Computed values

Calculations on a substitutional Os atom (OsGe) in diamond-cubic Ge (at the measured lattice, charge 0, atom: Ge with 1 Os at 2.38 Å and 3 Ge at 2.47 Å, 2.4 Å from the defect) with DFT (r2SCAN) yield a ground-state q_Bader(Ge) of 0.11 e and a shift in the QTAIM atomic charge of Ge from its value in the defect-free crystal of 0.11 e.
Calculations on gaseous BMe3 (name: trimethylborane) with binary-encounter-Bethe (BEB) theory on Hartree-Fock orbitals with an ωB97M-V threshold (remark: not checked against measurements) yield a total electron ionization cross section at 100 eV of 10.7 Å², a total electron ionization cross section at 200 eV of 8.38 Å², a total electron ionization cross section at 500 eV of 4.85 Å² and a total electron ionization cross section at 1000 eV of 2.92 Å².
Calculations on the reaction of TaCl5 with N2H4 to form Ta(NH2NH)Cl4 and HCl in the gas phase with CCSD(T)//ωB97X-D3(BJ) (remark: the same calculation in ωB97M-V missed its lab check on activation energies; its basis overbinds saddles with such heavy atoms, so the barrier is probably too low) yield a relative enthalpy ΔH of the singlet TS in step 2 of 2 at 298 K (separated reactants as zero) of -32.5 kJ mol⁻¹.
With ωB97M-V//ωB97X-D3(BJ), we obtain for the gas-phase dissociation Ni(CO)(PMe3) → Ni(PMe3) + CO (remark: not checked against measurements; far from the other functionals; a ground state's spin is unsure) a bond dissociation energy at 0 K of 2.01 eV.
With ωB97M-V without VV10//ωB97X-D3(BJ), we obtain for gaseous SiH3Cl (name: chlorosilane) a molecular dipole moment of 1.27 D and a mean static electronic polarizability volume α′ of 6.28 Å³.
Calculations on the etch step (*Si)Si(OH)3 + H2O(g) → *SiH + Si(OH)4(g) (H2O breaking the last Si-Si back bond; once the site has reacted with 2 H2O) on Si0.5Ge0.5(100)-(2×1), with one H on each dimer atom (at the Si that starts bonded to O at 1.63, O at 1.64, O at 1.65 and Si at 2.36 Å, whose 2.36 Å bond breaks, 1.22 nm² cell) with transition-state theory on HSE06-D3(BJ)//r2SCAN+rVV10 with a CCSD(T) cluster correction (remark: r2SCAN+rVV10 missed its lab check on barriers; one random arrangement of the alloy) yield a base-10 logarithm of the reaction rate in s⁻¹ per unoccupied site, starting from the gaseous reactant at 1 Torr and 25 °C of -19.1, a base-10 logarithm of the reaction rate in s⁻¹ per unoccupied site, starting from the gaseous reactant at 1 Torr and 250 °C of -10.3, a base-10 logarithm of the reaction rate in s⁻¹ per unoccupied site, starting from the gaseous reactant at 1 Torr and 600 °C of -5.5, a base-10 logarithm of the first-order rate constant in s⁻¹ for reaction of the adsorbed reactant at 25 °C of -14.8, a base-10 logarithm of the first-order rate constant in s⁻¹ for reaction of the adsorbed reactant at 250 °C of -3.5 and a base-10 logarithm of the first-order rate constant in s⁻¹ for reaction of the adsorbed reactant at 600 °C of 2.4.
Calculations on the reaction AlH(Me-amd)* → AlH* + Me-amd* on Al-terminated RuAl(100) (Me-amd: N,N'-dimethylacetamidinate) with optB88-vdW//rev-vdW-DF2 (remark: this method puts whole depositions too far uphill) yield a ΔE_rxn (species adsorbed separately) of -0.09 eV.
With r2SCAN with HSE06 band edges, we obtain for Cr on the Hf site (CrHf) in tetragonal HfO2 (each chemical potential set to the energy per atom of the pure element) (remark: not checked against measurements) an energy of defect formation with the Fermi level at the gap centre of 5.23 eV and a stable charge state q at midgap E_F of -1 e.